DFT results

We ran hybrid DFT (HSE06) on a Re(Zr) center in monoclinic ZrO₂ and found that its emission bandwidth at room temperature for hole capture by a center of charge 0 is 0.74 eV.

We ran DD-RSH-CAM on B on Ba's site in rhombohedral BaTiO3 (space group R3m) (remark: not converged with the cell's size; this method missed its lab check on levels) and found that its emission bandwidth at room temperature for hole capture by a center of charge 0 is 0.75 eV.

When a Sb(Y) center in YAl₃N₄ (space group Cm) (ordered phase of the alloy) is calculated with DD-RSH-CAM (remark: a charge may not be stable), the emission bandwidth at room temperature for hole capture by a center of charge +1 is 0.70 eV.

We ran DD-RSH-CAM on a Ru(Ti) center in anatase TiO₂ (space group I4₁/amd) and found that its emission bandwidth at room temperature for hole capture by a center of charge 0 is 0.67 eV.

We ran DD-RSH-CAM on a C(N) center in BN (space group F4̄3m) (remark: a charge may not be stable; a lower state may be missing; this method missed its lab check on levels) and found that its full width at half maximum of the emission band at room temperature for electron capture at charge 0 is 0.77 eV.

We ran DD-RSH-CAM on a Ga(Ge) center in alpha-GeSe (remark: a charge may not be stable; this method missed its lab check on levels) and found that its full width at half maximum of the emission band at room temperature for electron capture at charge 0 is 0.31 eV.

When a Ru(Al) center in AlN is calculated with DD-RSH-CAM, the emission bandwidth at room temperature for hole capture by a center of charge 0 is 0.63 eV.

We ran hybrid DFT (HSE06) on a Zr(Y) center in bixbyite Y₂O₃ (at the 8a Wyckoff position with 6 O nearest neighbours, average distance 2.28 Å) (remark: a lower state may be missing; this method missed its lab check on levels) and found that its emission bandwidth at room temperature for hole capture by a center of charge 0 is 0.69 eV.